DFT results

Calculations on the (010) surface of Sr3Cu2O5 [Immm] (5.9 Å film) with MACE-MPA-0 (machine-learned potential) yield a surface energy of 0.98 J/m². With PBEsol, we obtain for a (100) slab of Cr1 Nb1 Te5 [P2_1/m] (8.8 Å slab) a surface energy of 0.61 J/m². With HSE06, we obtain for the (110) surface of Fe3Co2Pd [P4/mmm] (3.8 Å film) (remark: doubtful: it includes the strain energy of another functional's geometry) a surface energy of 2.10 J/m². Calculations on the (100) surface of La2Au2Ga [P4/mbm] (15.7 Å film) with PBEsol yield a surface energy of 1.13 J/m². Calculations on a (100) slab of Co4 Fe1 [I4/m] (9.4 Å slab) with r²SCAN yield a surface energy of 2.80 J/m². With PBEsol, we obtain for a (010) slab of As1 In3 N1 Sb1 [Cm] (8.2 Å slab) a surface energy of 0.45 J/m². With MACE-MPA-0 (machine-learned potential), we obtain for the (110) surface of NbAu4Ag [P4/mmm] (8.1 Å film) a surface energy of 1.16 J/m². Calculations on a (001) slab of Ce1 Ge1 Ti1 [P4/nmm] (15.5 Å slab) with LDA (remark: doubtful: it includes the strain energy of another functional's geometry) yield a surface energy of 0.88 J/m². Calculations on a (100) slab of Al2 La3 Sn2 [Immm] (4.4 Å slab) with PBEsol yield a surface energy of 1.10 J/m². With HSE06, we obtain for a (100) slab of ordered In0.4Al0.6P0.4As0.6 [Imm2] (6.1 Å slab) a surface energy of 0.78 J/m². With SevenNet-l3i5 (machine-learned potential), we obtain for a (11-20) slab of Mg1 O6 Ti3 [R-3] (5.2 Å slab) a surface energy of 1.09 J/m². Calculations on the (0001) surface of Ta3Mo4 [R-3m] (13.0 Å film) with PBEsol yield a surface energy of 3.75 J/m².